DFT results

Formula, System, Functional, Remark, Result
solid Ti(C8H16O2S)2 (C8H16O2S has SMILES CC(C)([O-])CSCC(C)(C)[O-]), "molecular crystal, space group C2/c, 2 formula units per primitive cell", PBE0-D4//rev-vdW-DF2, the same calculation in rev-vdW-DF2 missed its lab check on differences between like compounds, magnitude of the static lattice energy (vibrations neglected) 118.3 kJ mol⁻¹; estimated sublimation enthalpy ΔH_sub at 298 K (static ΔE_sub − 2RT) 113.4 kJ mol⁻¹; ΔE_disp (D4 part of the static sublimation energy) 131.1 kJ mol⁻¹
solid-to-gas transition 2 ZnCl2 → Zn2Cl4, "framework structure, space group I-42d, 2 formula units per primitive cell", r2SCAN-D4//rev-vdW-DF2, the same calculation in rev-vdW-DF2 missed its lab check on differences between like compounds, magnitude of the static lattice energy (vibrations neglected) 205.1 kJ mol⁻¹; subl. enthalpy (298 K) 200.2 kJ mol⁻¹
solid In(C5H10NOS)3 (C5H10NOS has SMILES CCN(CC)C(=O)[S-]), "molecular crystal, space group P-1, 2 formula units per primitive cell", r2SCAN+rVV10//rev-vdW-DF2, the same calculation in rev-vdW-DF2 missed its lab check on differences between like compounds, magnitude of the static lattice energy (vibrations neglected) 191.2 kJ mol⁻¹; subl. enthalpy (298 K) 186.9 kJ mol⁻¹
solid Co(iPr-amd)2, "molecular crystal, space group C2/c, 2 formula units per primitive cell, an ordered model of a disordered crystal", rev-vdW-DF2, this method missed its lab check on differences between like compounds; this functional's sublimation energies depend on the pseudopotentials, magnitude of the static lattice energy (vibrations neglected) 123.4 kJ mol⁻¹; subl. enthalpy (298 K) 119.3 kJ mol⁻¹; negative of the intermolecular lattice energy 131.4 kJ mol⁻¹; negative of the intramolecular strain energy in the crystal -8.1 kJ mol⁻¹
the sublimation 2 BiI3(s) → Bi2I6(g), "layered structure, space group R-3, 2 formula units per primitive cell", rev-vdW-DF2, this method missed its lab check on differences between like compounds; this functional's sublimation energies depend on the pseudopotentials, magnitude of the static lattice energy (vibrations neglected) 251.9 kJ mol⁻¹; subl. enthalpy (298 K) 247.1 kJ mol⁻¹
solid Ru(C12H13)(C5Me5) (C12H13 has SMILES CC1(C)C=CC=C2C=CC=C[C-]21), "molecular crystal, space group P21/c, 4 formula units per primitive cell", rev-vdW-DF2, this method missed its lab check on differences between like compounds; this functional's sublimation energies depend on the pseudopotentials, magnitude of the static lattice energy (vibrations neglected) 115.1 kJ mol⁻¹; estimated sublimation enthalpy ΔH_sub at 298 K (static ΔE_sub − 2RT) 110.1 kJ mol⁻¹; negative of the intermolecular lattice energy 119.3 kJ mol⁻¹; negative of the intramolecular strain energy in the crystal -4.2 kJ mol⁻¹
solid Ga(C5H13N3)H3 (C5H13N3 has SMILES CN(C)C(=N)N(C)C), "molecular crystal, space group P21/c, 4 formula units per primitive cell", rev-vdW-DF2, this method missed its lab check on differences between like compounds; this functional's sublimation energies depend on the pseudopotentials, magnitude of the static lattice energy (vibrations neglected) 108.7 kJ mol⁻¹; estimated sublimation enthalpy ΔH_sub at 298 K (static ΔE_sub − 2RT) 103.7 kJ mol⁻¹; negative of the intermolecular lattice energy 116.5 kJ mol⁻¹; negative of the intramolecular strain energy in the crystal -7.9 kJ mol⁻¹
transfer of Re2(CO)10 from the crystal to the gas phase, "molecular crystal, space group C2/c, 2 formula units per primitive cell", rev-vdW-DF2, this method missed its lab check on differences between like compounds; this functional's sublimation energies depend on the pseudopotentials, magnitude of the static lattice energy (vibrations neglected) 90.3 kJ mol⁻¹; subl. enthalpy (298 K) 85.6 kJ mol⁻¹; negative of the intermolecular lattice energy 98.3 kJ mol⁻¹; negative of the intramolecular strain energy in the crystal -8.0 kJ mol⁻¹
solid Mn(CO)5H, "molecular crystal, space group C2/c, 4 formula units per primitive cell", PBE0-D4//rev-vdW-DF2, the same calculation in rev-vdW-DF2 missed its lab check on differences between like compounds, magnitude of the static lattice energy (vibrations neglected) 61.6 kJ mol⁻¹; subl. enthalpy (298 K) 56.9 kJ mol⁻¹; ΔE_disp (D4 part of the static sublimation energy) 65.8 kJ mol⁻¹
solid Ti(C18H24N2)(NMe2)2 (C18H24N2 has SMILES CC1(C)CC(C)(C)CC(c2ccc[n-]2)(c2ccc[n-]2)C1), "molecular crystal, space group P21/c, 4 formula units per primitive cell", PBE0-D4//rev-vdW-DF2, the same calculation in rev-vdW-DF2 missed its lab check on differences between like compounds, magnitude of the static lattice energy (vibrations neglected) 125.5 kJ mol⁻¹; estimated sublimation enthalpy ΔH_sub at 298 K (static ΔE_sub − 2RT) 120.5 kJ mol⁻¹; ΔE_disp (D4 part of the static sublimation energy) 136.7 kJ mol⁻¹
solid In(C11H24N3)3 (C11H24N3 has SMILES CCN(CC)C(=NC(C)C)[N-]C(C)C), "molecular crystal, space group C2/c, 2 formula units per primitive cell", rev-vdW-DF2, this method missed its lab check on differences between like compounds; this functional's sublimation energies depend on the pseudopotentials, magnitude of the static lattice energy (vibrations neglected) 163.3 kJ mol⁻¹; estimated sublimation enthalpy ΔH_sub at 298 K (static ΔE_sub − 2RT) 158.4 kJ mol⁻¹; negative of the intermolecular lattice energy 175.3 kJ mol⁻¹; negative of the intramolecular strain energy in the crystal -11.9 kJ mol⁻¹
solid Hf(thd)3(NO3), "molecular crystal, space group P-1, 2 formula units per primitive cell, an ordered model of a disordered crystal", r2SCAN-D4//rev-vdW-DF2, the same calculation in rev-vdW-DF2 missed its lab check on differences between like compounds, magnitude of the static lattice energy (vibrations neglected) 148.9 kJ mol⁻¹; estimated sublimation enthalpy ΔH_sub at 298 K (static ΔE_sub − 2RT) 143.9 kJ mol⁻¹; ΔE_disp (D4 part of the static sublimation energy) 109.9 kJ mol⁻¹
SbF3(cr), "molecular crystal, space group Ama2, 2 formula units per primitive cell", rev-vdW-DF2, "this method missed its lab check on differences between like compounds; the crystal's bond lengths may be wrong, to judge by measurements; this functional's sublimation energies depend on the pseudopotentials", magnitude of the static lattice energy (vibrations neglected) 112.3 kJ mol⁻¹; subl. enthalpy (298 K) 108.8 kJ mol⁻¹; negative of the intermolecular lattice energy 169.5 kJ mol⁻¹; negative of the intramolecular strain energy in the crystal -57.3 kJ mol⁻¹
solid Zr(C8H13O3)2(OiPr)2 (C8H13O3 has SMILES CC([O-])=CC(=O)OC(C)(C)C), "molecular crystal, space group C2/c, 2 formula units per primitive cell, an ordered model of a disordered crystal", r2SCAN-D4//rev-vdW-DF2, the same calculation in rev-vdW-DF2 missed its lab check on differences between like compounds, magnitude of the static lattice energy (vibrations neglected) 123.9 kJ mol⁻¹; estimated sublimation enthalpy ΔH_sub at 298 K (static ΔE_sub − 2RT) 118.9 kJ mol⁻¹; ΔE_disp (D4 part of the static sublimation energy) 88.0 kJ mol⁻¹
Hf(NO3)4(cr), "molecular crystal, space group P21/c, 4 formula units per primitive cell, hypothetical packing copied from the Ti analogue", r2SCAN-D4//rev-vdW-DF2, the same calculation in rev-vdW-DF2 missed its lab check on differences between like compounds, magnitude of the static lattice energy (vibrations neglected) 81.3 kJ mol⁻¹; subl. enthalpy (298 K) 75.9 kJ mol⁻¹; ΔE_disp (D4 part of the static sublimation energy) 43.2 kJ mol⁻¹
solid Ga2(C11H24Te2)Cl6 (C11H24Te2 has SMILES CC(C)(C)[Te]CCC[Te]C(C)(C)C), "molecular crystal, space group P-1, 2 formula units per primitive cell", rev-vdW-DF2, this method missed its lab check on differences between like compounds; this functional's sublimation energies depend on the pseudopotentials, magnitude of the static lattice energy (vibrations neglected) 196.9 kJ mol⁻¹; subl. enthalpy (298 K) 191.4 kJ mol⁻¹; negative of the intermolecular lattice energy 217.7 kJ mol⁻¹; negative of the intramolecular strain energy in the crystal -20.9 kJ mol⁻¹